Computed values

[ωB97X-D3(BJ)] product complex of the gas-phase protolysis Rh(hfac)(CO)2 + H2O2 → Rh(OOH)(CO)2 + Hhfac, singlet; Hhfac: hexafluoroacetylacetone (enol), hfac: hexafluoroacetylacetonate: entropy with respect to the infinitely separated reactants (298 K, 1 bar) = -155.2 J/(mol K), net Hirshfeld charge on the first reactant moiety = 0.02 e
[RPBE] a Si dangling bond (backed by three O) near the interface of SiO2 on Si(001) (model 3), 3.6 Å into the amorphous SiO2 from interface 2, total charge 0, reaction: Si-H + NH3 → Si-NH2 + H2 (remark: one path at one site in one model; the reactants have a lower arrangement; the products have a lower arrangement; not checked against measurements): EFS − EIS = -0.32 eV
[r2SCAN+rVV10] a bilayer of GaSe-type In2SSe (Se-In-In-S from the bottom) on GaSe-type In2SSe (S-In-In-Se from the bottom) sliding from AbbA BaaB to AbbA CbbC stacking, sites lettered from the bottom, anions in capitals (remark: not checked against measurements): fixed lattice constant (a = a_monolayer) = 3.930 Å, magnitude of the electrostatic potential step across a lone GaSe-type In2SSe layer on this lattice = 0.173 V, interlayer binding energy (in AbbA BaaB stacking) = 14.93 meV/Å², energy barrier to sliding out of AbbA BaaB stacking = 17.81 meV per unit cell, sliding barrier per area (out of AbbA BaaB stacking) = 1.332 meV/Å², barrier to slide out of AbbA CbbC stacking = 14.53 meV per unit cell
[PBEsol on HSE06 geometries] β-gallia (space group C2/m, No. 12), complex formed by Ga-site Ge and Ga-site Ti (Ge_{Ga}–Ti_{Ga}), charge +1, spin 1/2, on the Ga site with 4 O at a mean 1.84 Å and the Ga site with 6 O at a mean 2.00 Å, about C1 symmetry, nucleus: Ge with 4 O at 1.75 to 1.77 Å, part of the defect, 3.34 Å from the atom with the most spin: ⁷³Ge quadrupolar coupling constant = 18.6 MHz, Voronoi atomic spin population ρ = 0.003 electrons
[r²SCAN] amorphous In2O3 (in cells of 150 atoms) (remark: a learned potential made the glass; not checked against measurements): average effective mass of electrons = 0.179 m_0
[r2SCAN molecular dynamics] MoS2 monolayer with 2.9 added Cl atoms/nm², recoil ejection of MoCl3 from the surface, MoCl3 launched as a whole with 1.534 eV along the outward normal, its Mo having 2 bonds to surface S and lying 2.06 Å below the outermost atom, 1.40 nm² surface cell, T = 0 K, single trajectory: ΔE_pot(t = 45.73 fs) = 0.48 eV, ΔE_pot(t = 117.92 fs) = 0.95 eV, ΔE_pot(t = 245.32 fs) = 0.80 eV
[RPBE//r2SCAN+rVV10] hydroxylated m-HfO2(-111), OH_t = 2.3 nm⁻² and OH_br = 2.3 nm⁻² (t = terminal, br = bridging), reaction O-H* + Sb(OEt)3 → O-Sb(OEt)2* + EtOH (first ligand exchange), in-plane supercell area 1.31 nm² (remark: not checked against measurements; other bonds change too): binding energy before reaction (negative if bound) = -0.21 eV, reaction energy from separated reactants to separated products = -0.07 eV, reaction energy ΔE, separated reactants → adsorbed products (before desorption) = -0.12 eV, desorption energy of the gas-phase product = 0.05 eV
[PBEsol with a finer k-mesh on r2SCAN+rVV10 geometries] (001)-oriented polar orthorhombic ZrO2 (space group Pca2_1) between short-circuited titanium-terminated TiN(111) electrodes, 8 cation planes thick, rock-salt TiN strained to fit the film, abrupt single-domain model, polarization counted from cubic fluorite, with 1/2 O removed and 1/2 N added for each outermost cation at its top interface (remark: not checked against measurements): net energy change on reversing the polarization from down to up = -0.20 J/m2